DFT results

When Zn-doped InP (1×10¹⁵ cm⁻³) under +0.6% strain is calculated with effective-mass theory with HSE06 parameters, the rms radial extent is 2.77 nm.